* β-Si₃N₄, Sb replacing N, charge -3, spin 1/2, on the N site with 3 Si at a mean 1.74 Å, about C1 symmetry: HSE06 (remark: this charge is never the stable one) spin population summed over all N atoms 0.32 electrons, spin population summed over all Sb atoms 0.25 electrons, spin population summed over all Si atoms 0.43 electrons